First-principles data

Compound  Symmetry  System  Functional  Remark  Electron affinity [eV]
orthorhombic Cl4 Cu2 K1 Tl1(100) surface  I222  11.0 Å film  r2SCAN  -  3.27
CdCl2-type CoCl2  -  2D sheet, 2 layers  r2SCAN+SOC  -  5.40
tetragonal Hg2 Si1 Te4(101) surface  I-42m  5.6 Å film  PBEsol  -  3.79
monoclinic Hf3 S1 Se9 Zr2  Cm  2D sheet, 1 layer  HSE06+D3  -  4.89
InSbO3  R-3  sheet, 1 layer  HSE06+D3(BJ)  -  1.79
CsPdBr3  C2/c  (110) surface, 19.0 Å film  N12  -  3.95
rhombohedral Cu1 Ge1 P1 S1(11-20) surface  R3m  3.7 Å film  HSE06  -  3.92
orthorhombic As1 Ga1 In4 P4(100) surface  Imm2  8.2 Å film  HSE06  -  3.71
Rb2AuCuTe2  -  (100) film, about 8 Å thick (on the ordered crystal's own axes), with K for the outermost Rb  PBEsol  -  2.47
trigonal Cl6 Cs1 Hg1 Tl1(11-20) surface  P312  13.7 Å film  r2SCAN  -  4.87
trigonal H6 Li2 O6 Pt1  P-3  2D sheet, 1 layer  r2SCAN+D3(BJ)  -  1.63
monoclinic ordered Ga0.6Al0.4P(100) surface  C2  8.6 Å film  HSE06  -  3.31
In5P3As2  C2  (100) surface, 18.8 Å film  optB88-vdW  -  3.78
ordered MoSe1.5Te0.5  -  neutral Te monovacancy in a sheet, 36-atom cell  HSE06  doubtful  4.31
cubic BAs  F-43m  (110) surface, 11.8 Å film  PBEsol  -  5.05
BaH2TeO2F4  Pmn21  (100) surface, 12.3 Å film  PBEsol+D3(BJ)  -  2.09
orthorhombic S2 Si1(010) surface  Pna2_1  11.6 Å film  r2SCAN  -  3.93
tetragonal Cs2 F4 V1(100) surface  I4/mmm  6.3 Å film  r2SCAN  not the ground state  0.67
In5GaP6  C2  (100) surface, 6.2 Å film  r2SCAN  -  4.37
monoclinic Br1 F1 Sn1  P2_1/m  2D sheet, 1 layer  HSEsol  -  2.63
orthorhombic As1 Ga2 In1 Sb2(010) surface  Imm2  12.9 Å film  HSE06  -  3.86
rhombohedral Pb1 S1 Se1 Sn1(11-20) surface  R3m  4.2 Å film  PBEsol  doubtful: the cells may differ in a second way, such as a distortion that only some of them made, so their differences needn't come from the stated change  3.37
tetragonal Be2 P2 Ra1(100) surface  I4/mmm  11.3 Å film  HISS  -  3.18
hexagonal Ni1 O2  P6_3mc  2D sheet, 2 layers  LDA  -  7.16
SrHN  Pnma  (001) surface, 11.1 Å film  PBEsol  -  1.21
monoclinic Li2 O4 Pb1 Rb2(010) surface  C2/m  3.4 Å film  LDA  -  2.47
monoclinic F8 Zn2 Zr1(100) surface  C2/m  9.4 Å film  vdW-DF3-opt2  -  3.84
monoclinic As1 Ga4 N2 P1(010) surface  Cm  3.5 Å film  LDA  -  3.37
monoclinic In1 O4 Ta1(001) surface  C2/m  19.9 Å film  vdW-DF-cx  -  5.84
orthorhombic Ag2 O4 Se1(001) surface  Fddd  6.3 Å film  r2SCAN  -  5.29
monoclinic Ag1 As2(001) surface  P2_1/c  15.4 Å film  vdW-DF-cx  -  4.79
trigonal Bi1 Cs1 F6 Hg1(11-20) surface  P312  6.2 Å film  HSE12+SOC  -  2.42